crystal	case	functional	remark	wave number (harmonic) [cm-1]
Q³ α-cristobalite SiO$_{2}$(101) surface (4.9 SiOH nm⁻²)	band of the C-C stretch of CH bonded to two C and Ru (mixed with the bend of CH bonded to two C and Ru; scissor of CH2 bonded to two C; the higher in wavenumber of 2 such; one mode per cell) at the reacting site after the step Ru(chd)(CO)3 → Ru(chd)(CO)2* + CO (chd = 1,3-cyclohexadiene), 1.6 nm² surface cell	r²SCAN+rVV10	such values missed their lab check in r2SCAN+rVV10; the product may have lower forms	1469